DFT results

1. Ba2Sr2SnS5 in Cm: HSE06 (remark: doubtful: it includes the strain energy of another functional's geometry) energy of mixing from Sr4SnS5 and Ba4SnS5 in the I4/m structure 7.706 meV/atom